Simulation summary

Experimentally, HfSiO4 (phase not stated) has an electronic permittivity of 3.8. We ran r2SCAN+D3(BJ) on scheelite-type HfSiO4 [I41/a] and found that its lowest optical phonon frequency at Γ (imaginary shown as negative) is 152.9 cm-1, its average high-frequency dielectric constant is 4.021, its n∞ (orientational average) is 2.005 and its birefringence n∥ − n⊥ relative to the optic axis is -0.012.
We ran Stillinger-Weber (force field) on CdHg3Se3Te [R3m] and found that its B0 is 49 GPa.
When Tl2MgSiS4 [I-42m] is calculated with AM05, the formation enthalpy is -0.72 eV atom⁻¹.
When Au4Si [I-42m] (-4.5% uniaxial strain along [110]) is calculated with optB88-vdW, the near-Fermi-level density of states (DOS, window half-width ≈ 0.2 eV) is 0.136 states/eV per atom and the σ (uniaxial, tension positive) is -2.201 GPa.
When Zr3S4Se2 [C2/m] (on the lattice of Sn3S4Se2) is calculated with r2SCAN+D3(BJ), the lowest optical phonon frequency at Γ (imaginary shown as negative) is 58.38 cm-1.
When As4S5 [P2_1] is calculated with PET-OMAD-S+D3(BJ) (machine-learned potential), the formation enthalpy is -0.14 eV atom⁻¹.
We ran LDA (VWN) on Ti6ReMoNi4 [I4/mmm] and found that its near-Fermi-level density of states (DOS, window half-width ≈ 0.4 eV) is 1.057 states/eV per atom.
We ran optB86b-vdW+SOC on VSnS2Se2 [P-3m1] (-2% biaxial strain in the (0001) plane) and found that its near-Fermi-level density of states (DOS, window half-width ≈ 0.2 eV) is 0.296 states/eV per atom, its maximum local spin moment is 1.150 μB and its highest atom-resolved orbital moment mL in absolute value is 0.011 μB.